Computed values

Crystal	Space group	System	Theory	Remark	Result
CsCl-type LiAu	Pm-3m	-	GGA-PBEsol	doubtful	lattice parameter along the a axis 3.086 Å; mean nearest-neighbour (NN) spacing 2.672 Å
strontium zinc tungstate	P21/c	-1% biaxial strain in the (001) plane	GGA-PBE	-	calculated band-gap energy 3.06 eV
NiMn2S4	Fd-3m	-	PET-OMat-S (machine-learned potential)	-	formation enthalpy -0.62 eV per atom
Ge3Si3N8	P-6	-1% uniaxial strain along [0001]	GGA-PBEsol	-	elastic strain energy 1.534 meV/atom; uniaxial normal stress (compression negative) -4.387 GPa
double perovskite MgLa2TiO6	-	at 9 GPa	GGA-PBE	-	m_h* (harmonic average over directions) 1.142 m₀
CdMg3S2Te2	Cmm2	-	HSE06@PBE	-	calculated lowest direct band-gap energy E_dir 2.161 eV
Al3B5N8	Cm	+2% uniaxial strain along [100], other dimensions held	r2SCAN meta-GGA	-	electron band mass 0.40 m₀
Ni3Sn2Sb2	Cm	-2.4% biaxial strain in the (001) plane	r2SCAN meta-GGA	-	N(E) within ~0.2 eV of E_F 0.373 states/eV per atom